compound  case  method  remark  dopant or impurity segregation energy, bulk Mo substitutional site as zero (negative if trapped) [eV]
Ti at the bcc Mo Σ9 (221)[1-10] symmetric tilt GB  Mo-site substitution at the loosest site, GB area per solute 0.89 nm²  DFT (r2SCAN)  this method missed its lab check  -0.29